First-principles data

## interstitial Zn atom in densified a-SiO₂, q = 0, ensemble mean over amorphous models, lowest-energy site in each
DD-PBE0 on r2SCAN geometries results
remark: not checked against measurements; the glass is a bond-switching model
solution energy (against a free Zn atom): 0.32 eV

## Si(001)-2×1 surface with a single subsurface C atom beneath the reactive site, otherwise clean, reaction SiH2* → SiH* + H* (decomposition of an adsorbed fragment; the group's H moves to a surface Si atom that is bonded to its site) bridging neighbouring atoms of two dimers in one row (Si and Si), A = 2.36 nm² per surface cell
r2SCAN+rVV10 results
remark: this method missed its lab check on barriers; a state with two lone dangling bonds may have a lower, spin-polarized form
activation barrier: 0.66 eV
reverse barrier: 0.75 eV

## a 6-atom Cu cluster on α-cristobalite SiO2(101) with 4.9 Cl per nm², unreacted with the surface
r2SCAN+rVV10 results
remark: this method missed its lab check; the flat form isn't level
energy of the heaped or upright form less the flat-lying form: -0.72 eV

## tetragonal (P42/nmc) HfO2 with Y on 12.5% of the cation sites and Ta on 12.5% of the cation sites, stress-free, one quasi-random Hf24Y4Ta4O64 cell
DFT-r2SCAN results
remark: the same calculation in r2SCAN+rVV10 missed its lab check; the tetragonal cell is distorted, and is tetragonal only on average; functionals disagree widely
mean static permittivity (at fixed strain): 66.6
lowest principal static permittivity (at fixed strain): 23.3
middle principal static permittivity (at fixed strain): 48.5
highest principal static permittivity (at fixed strain): 128.0

## bond scission in a free Sc(OH)₃ molecule to form Sc(OH)₂ and OH
CCSD(T)//ωB97X-D3(BJ) results
remark: not checked against measurements
bond dissociation energy at 0 K: 5.56 eV

## the (214) twin boundary in C11b MoSi2
RPBE results
remark: not checked against measurements
grain boundary energy: 1.916 J/m²

## fluorinated α-Al2O3(0001), with 15.3 F per nm², reaction Al* + 3 F* + NH3(g) → Al vacancy + AlF3(NH3)(g) at a top Al atom (originally bonded to 3 O and 3 F), 1.37 nm² cell
r2SCAN+rVV10 results
remark: not checked against measurements
overall reaction energy per atom removed: 2.98 eV

## InGaZnO4 (space group P2/m), N on O's site next to interstitial H, Ga and Zn ordered in rows, charge 0, on the O site with 2 Ga at 1.90 Å and 2 Zn at 1.99 to 2.34 Å, atom: Zn with 4 O at 1.95 to 2.29 Å and 1 N at 2.01 Å, 2.0 Å from the defect
PBEsol ΔSCF on r2SCAN geometries results
remark: such values missed their lab check, which had only other elements
core-level Zn 2p binding-energy shift (relative to the perfect crystal): -0.08 eV

## aqueous cleavage of the Si-O bond of Si(OH)3-OH by HF with H3PO4, associative mechanism, 3 additional explicit waters, preformed etchant complex at 1 mol/L
ωB97M-V/SMD//B3LYP-D4 results
remark: this method missed its lab check; the change with temperature is unreliable
Gibbs energy barrier at 80 °C (largest rise from the reactants or any minimum reached first): 68.9 kJ/mol
log10 of the Eyring rate per bond in s⁻¹ (80 °C, 1 mol/L of preassociated etchant): 2.7
Gibbs energy barrier at 160 °C (largest rise from the reactants or any minimum reached first): 86.0 kJ/mol
log10 of the Eyring rate per bond in s⁻¹ (160 °C, 1 mol/L of preassociated etchant): 2.6

## wurtzite GaN (space group P63mc), interstitial Pd, in the lowest form on its migration path
DFT-HSE06 results
remark: not checked against measurements
lowest principal value of the elastic dipole (positive if it expands the crystal) (charge 0): 21.3 eV
middle principal value of the elastic dipole (positive if it expands the crystal) (charge 0): 24.6 eV
highest principal value of the elastic dipole (positive if it expands the crystal) (charge 0): 30.5 eV

## *CH₂CN → *CHCN + *H on CoSi₂(111) (Si-terminated)
r2SCAN+rVV10//rev-vdW-DF2 results
remark: the same calculation in rev-vdW-DF2 missed its lab check
activation barrier from the adsorbed reactant: 1.15 eV

## pristine Ru(0001), (2,4-dimethylpentadienyl)(ethylcyclopentadienyl)ruthenium adsorbed, 10 Pa gas pressure, 1.01 nm² cell
transition-state theory on r2SCAN+rVV10 results
remark: crowded by its periodic images; the adsorbed molecule has a nearly broken bond
log10 of the equilibrium fractional coverage by the intact molecule, ignoring reactions (250 °C): 0.0

## NH₂/NH-terminated amorphous Si₃N₄ (4.3 NH₂/nm², 4.3 NH/nm²), reaction [C2F3O2]* + MoO2Cl2 → Cl* + [C2F3O2]MoO2Cl at a full inhibitor layer of CF3COOH (bound by CF3COOH + NH2* → C2O2F3* + NH3; 3.4 per nm²), less one molecule per cell,, 10 Pa gas pressure, 1.16 nm² cell
transition-state theory on HSE06-D3(BJ)//r2SCAN+rVV10 results
remark: not checked against measurements; its edge-sharing tetrahedra may be unusually reactive; one patch of a glass that a learned potential made; the slab has a lower form; with estimated vibrations
log10 of the net rate per site in s⁻¹, ignoring competing reactions (250 °C): -10.1
log10 of the net rate per site in s⁻¹, ignoring competing reactions (400 °C): -8.0
log10 of the net rate per site in s⁻¹, ignoring competing reactions (550 °C): -6.7

## reaction Al(CH3)(Cp)* → Al(CH3)* + (Cp)* on Al/Ir-terminated IrAl(110)
harmonic transition-state theory on optB88-vdW//rev-vdW-DF2 results
remark: the same calculation in rev-vdW-DF2 missed its lab check on barriers
log10 of the forward rate constant in s⁻¹ (200 °C): 9.6
log10 of the forward rate constant in s⁻¹ (300 °C): 10.3
log10 of the forward rate constant in s⁻¹ (400 °C): 10.7
log10 of the backward rate constant in s⁻¹ (300 °C, per site at unit coverages): 9.2

## Pd₂PbBi (space group Cm), after r2SCAN structural relaxation, unit cell with c < a < b
DFT-HSE06 results
product ρλ of resistivity and mean free path (constant mean free path, from the conductivity's mean over directions): 19.9 ×10⁻¹⁶ Ω m²

## aqueous conversion of [NiCl3(H2O)3] (octahedral, doublet) to [NiCl3(H2O)2] (square pyramidal, quartet), equation balanced using liquid H2O
LC-ωPBE-D3(BJ)/SMD//B3LYP-D4 with no outer waters results
remark: not checked against measurements; spin-contaminated
standard Gibbs energy change at 25 °C: 14.5 kJ/mol

## WSe₂ (space group P6₃/mmc), polytype 2H
r2SCAN+rVV10 results
lattice constant a: 3.301 Å
lattice constant c: 13.171 Å

## the gas-phase reaction Sn(OEt)4 → Sn(OH)(OEt)3 + C2H4
PBE0-D3(BJ) results
remark: not checked against measurements
activation enthalpy at 298 K (one step): 247.3 kJ/mol
activation entropy at 298 K and 1 bar (one step): 14 J/(mol K)

## interstitial H near the interface of ZrO2/SiO2 on Si(001), 6.5 Å into the Si from interface 1, the upper (001) face of Si against SiO2, bonded to 2 Si at charge +1, bonded to 1 Si at charge -1, Fermi level at the VBM of Si, against H2 molecules
HISS results
remark: one site in one model; not checked against measurements
formation energy (charge 0): 1.82 eV
formation energy (charge -1): 2.80 eV

## aqueous conversion of [CeF3(OH)]⁻ (tetrahedral, doublet) to [CeF3(OH)(H2O)]⁻ (trigonal bipyramidal, doublet), equation balanced using liquid H2O
r2SCAN-D4/SMD//B3LYP-D4 with no outer waters results
remark: not checked against measurements; Ce's f orbital was held fixed, which can move it by several kJ/mol
standard Gibbs energy change at 25 °C: -0.6 kJ/mol

## reaction Sc(Cp)* → Sc(cyclo[CCHCHCHCH])* + H* on Sc/Si-terminated ScSi(010) (axes c < a < b)
RPBE//rev-vdW-DF2 results
remark: the program warned about an electronic state
activation barrier from the adsorbed reactant: 0.94 eV

## gaseous MoH2F2⁺, doublet, rearranged, cation of: difluorodihydridomolybdenum
r2SCAN-D4//ωB97X-D3(BJ) results
electronic energy of the quartet relative to the doublet: 0.13 eV

## CO/C49-TiSi₂(021) (Si-terminated, a < c < b)
r2SCAN+rVV10//rev-vdW-DF2 results
remark: the same calculation in rev-vdW-DF2 missed its lab check
adsorption energy (negative if bound): -1.14 eV
formation energy (against CH4(g), H2O(g) and H2(g)): 1.93 eV

## antipolar orthorhombic (Pbca) Hf0.5Zr0.5O2 with Gd on 6.25% of the cation sites and compensating vacancies on 1.56% of the O sites, clamped to the polar phase's (001) plane at 0% biaxial strain, in its own lowest orientation, one quasi-random Hf15Zr15Gd2O63 cell
HSE06 on r2SCAN+rVV10 geometries results
remark: not checked against measurements; 4f levels left out
calculated band gap (counting any defect levels): 5.02 eV

## antipolar Pbca HfO₂ co-doped with 6.25% Gd and 3.12% Si on the cation sublattice and charge-compensated by 1.56% vacancies on the O sublattice, cell and ions relaxed to zero stress, single Hf₂₉Gd₂SiO₆₃ SQS cell
DFT-r2SCAN results
remark: not checked against measurements
shortest edge of the pseudocubic cell: 5.037 Å
middle edge of the pseudocubic cell: 5.092 Å
longest edge of the pseudocubic cell: 5.233 Å

## bare TiN(100), trimethylindium adsorbed, 1.16 nm² cell, gas at 10 Pa
transition-state theory on rev-vdW-DF2//r2SCAN+rVV10 results
remark: not checked against measurements
log10 of the equilibrium fractional coverage by the intact molecule, ignoring reactions (250 °C): -3.9

## amorphous In-Ga-Zn oxide (In:Ga:Zn = 5:1:6), O atom (bonded to 1 In and 3 Zn; 1.71 Å from the defect) at interstitial H (charge -1; as a hydroxyl; nearest metals Zn at 2.1 Å, In at 2.4 Å, Zn at 2.5 Å, Zn at 2.6 Å and Zn at 2.9 Å)
HSE06 on r2SCAN geometries results
remark: such values missed their lab check; a learned potential made the glass; the structure isn't a minimum in HSE06; it may ionize in a larger cell; metals trap two of the electrons, and in HSE06 such forms are almost never as stable as charge +1; includes a lasting rearrangement of the glass
quadrupole coupling C_Q of ¹⁷O: 2.64 MHz

## O⁻ + CBr dissociation channel of the weakly bound gas-phase adduct COBr⁻
ωB97M-V//ωB97X-D3(BJ) results
remark: not checked against measurements
dissociation energy at 0 K: 9.70 eV

## Ni substitutional at the Pt site of freestanding single-layer 1T-PtSe₂
r2SCAN+rVV10 with spin–orbit coupling results
remark: such values missed their lab check
transition level above valence band (0/-1): 1.22 eV
transition level below conduction band (0/-1): 0.18 eV
transition level relative to the vacuum level (0/-1): -4.53 eV
transition level above valence band (-1/-2): 2.07 eV
transition level below conduction band (-1/-2): -0.68 eV
transition level relative to the vacuum level (-1/-2): -3.68 eV

## gaseous ZrI, name: zirconium monoiodide
B2GP-PLYP-D3(BJ)//ωB97X-D3(BJ) results
remark: not checked against measurements; spin-contaminated; probably a little low, as the bonds to iodine come out too short
anion vertical detachment energy: 1.18 eV

## diamond cubic Si (space group Fd-3m), Sc on Si's site, charge 0, spin 1/2, about Cs symmetry, nucleus: Si with 4 Si at 2.35 to 2.36 Å, 5.56 Å from the atom with the most spin, mean of 3 alike
r2SCAN on HSE06 geometries results
remark: sensitive to the k-mesh
net spin on the atom (in its Voronoi cell): 0.022 electrons

## thermal ALD of iridium on the Ir(111) surface by sequential exposure to dicarbonyl(cyclopentadienyl)iridium(I) and O₃, doses: 10 Pa for 2 s then 100 Pa for 10 s, with 5 s purges
a mean-field microkinetic model on r2SCAN+rVV10//rev-vdW-DF2 (worse than guessing on published processes) results
remark: this model missed its lab check; the precursor already loosens a ligand as it lands; the model has no sink for the precursor's carbon, so any that stays limits growth; saturation is unsure, as dense layers rebuild the surface
lowest temperature of the ALD window (scanned from 50 to 400 °C): 300 °C